First-principles data

* Cs4Ag2CuAuTe4 in Imm2: MACE-MPA-0 (machine-learned potential) ΔE_f -0.7 eV per atom
* Rh-Ir-Al compound RhIr2Al4 in R-3m, on the lattice of RhCo2Al4: DFT-PBEsol density of states within about 0.2 eV of the Fermi energy 0.380 states/eV per atom
* Pt-Au-Ag compound PtAuAg2 in R3m: DFT-r2SCAN density of states within about 0.2 eV of the Fermi energy 0.333 states/eV per atom, average Fermi velocity 9.872 10⁵ m/s
* RbSrIrH6 in F-43m: SevenNet-l3i5 (machine-learned potential) longitudinal sound velocity v_l (polycrystalline) 3.161 km/s, transverse wave speed c_T in a polycrystalline solid 1.427 km/s, Debye temperature Θ_D from the average sound velocity 199.5 K
* silver boride Ag2B in P6_3/mmc: AM05 volume per atom 14 A^3/atom
* CoAsS in Pmn2_1, +3.6% shear strain between [010] and [001]: DFT-HSE06 calculated E_g^dir 1.745 eV
* Ni3Se4O2 in R3: DFT-HSE06 (remark: doubtful) calculated bandgap energy 0.8 eV
* ZrAgCd2 in P4/mmm: DFT-PBEsol (remark: without LO-TO splitting) highest optical phonon frequency at Γ 182 cm⁻¹
* AlFBrI in R3m: HSE06+D3 volumetric mass density 4.786 g/cm³, average nearest-neighbor distance 2.491 Å, unit cell dimension a 3.711 Å, unit-cell parameter c 22.05 Å, average nearest-neighbor distance at the 3-coordinate Al site 2.143 Å
* CsVSSe2 in P-1: vdW-DF2 magnetization M 0.2 Bohr magnetons per atom
* Na2ZnSiTe4 in I-4: MS0 harmonic mean of the directional hole effective masses 0.484 mₑ
* ordered MgS0.2Se0.2Te0.6 in R3m: DFT-PBEsol volume per atom 29 A^3/atom
* Li2ZnGeTe4 in I-42m: r²SCAN+SOC volume per atom 30 A^3/atom
* Ni-Pd compound Ni2Pd7 in Fmmm: DFT-r2SCAN (remark: doubtful: the run may have ended in a false, metastable or unconverged electronic or spin state) highest phonon frequency at q = 0 for the cell used in the calculation 219.7 cm⁻¹
* InScSeTe2 in R-3m: DFT (LDA) (remark: doubtful: the gap is so narrow that the bands may be crossed or inverted) calculated bandgap energy 0.1 eV
* W3Se2Te4 in P-6m2, -2.4% uniaxial strain along [0001]: DFT (LDA) calculated bandgap energy 0.5 eV